{"compound": "amorphous 2:1:3 indium-gallium-zinc oxide", "system": "12 Ga atoms, quenched, defect-free, sample ID 7", "method": "r²SCAN", "remark": "such values missed their lab check; a learned potential made the glass", "site-averaged absolute value of C_Q for ⁷¹Ga (all Ga sites) [MHz]": 16.0, "⁷¹Ga QCC C_Q (mean magnitude over the 11 atoms with oxygen coordination number 4) [MHz]": 15.7}
{"compound": "amorphous InGaO_x (In/Ga = 1/5)", "system": "defect-free", "method": "r²SCAN", "remark": "such values missed their lab check; a learned potential made the glass", "gallium-71 mean absolute C_Q (max of 8 quenched samples) [MHz]": 18.6, "1σ scatter of the mean quadrupole coupling constant magnitude C_Q of ⁷¹Ga over 8 quenched samples [MHz]": 0.9}
{"compound": "amorphous In-Ga-Zn oxide (In:Ga:Zn = 5:1:6)", "system": "6 Ga atoms, defect-free, quenched sample 5", "method": "r²SCAN", "remark": "such values missed their lab check; a learned potential made the glass", "site-averaged absolute value of C_Q for ⁷¹Ga (all Ga sites) [MHz]": 15.0, "⁷¹Ga QCC C_Q (mean magnitude over the 5 atoms with oxygen coordination number 4) [MHz]": 15.5}
{"compound": "amorphous GaZnO_x (Ga/Zn = 1/5)", "system": "12 Ga atoms, quenched, defect-free, sample ID 3", "method": "HSE06 on r2SCAN geometries", "remark": "such values missed their lab check; a learned potential made the glass", "site-averaged absolute value of C_Q for ⁷¹Ga (all Ga sites) [MHz]": 14.9, "⁷¹Ga QCC C_Q (mean magnitude over the 11 atoms with oxygen coordination number 4) [MHz]": 15.4}